LaAgH3 (Pm-3m) was studied in BEEF-vdW, where its enthalpy of formation equals -0.07 eV atom⁻¹.